At the r2SCAN meta-GGA level, a Zn atom (bonded to 4 O at 1.94 to 2.00 Å) in amorphous form of InGaZnO4 (pristine, quenched model 8) (remark: such values missed their lab check; a learned potential made the glass) shows a ⁶⁷Zn quadrupole coupling constant (C_Q) of 16.9 MHz and a ηQ of 0.85.